First-principles data

[DFT (LDA)] PdCrO4 (Cmmm), spins parallel: magnetic moment = 0.21 μ_B/atom